Computed values

## low-density a-InGaZnO4 model with ρ = 5.24 g·cm⁻³, O atom (bonded to 2 In and 2 Zn; 3.39 Å from the defect) at interstitial H (charge +1; as a hydroxyl; nearest metals Ga at 2.5 Å, Ga at 2.6 Å, Zn at 2.6 Å, In at 2.7 Å and Ga at 2.9 Å)
LAK on r2SCAN geometries results
remark: such values missed their lab check; a learned potential made the glass
quadrupole coupling C_Q of ¹⁷O: -1.34 MHz